Computed values

## Al1 N1 Ti2 (space group P63/mmc), vacancy-assisted Pd migration, substitutional on the Al site, paired with V_Al
r²SCAN results
magnetic moment of Pd (at the transition state): 0 μB
relaxation volume (at the transition state): 2.5 Å³
shortest Pd-Ti distance (at the transition state): 2.81 Å
shortest Pd-Al distance (at the transition state): 2.81 Å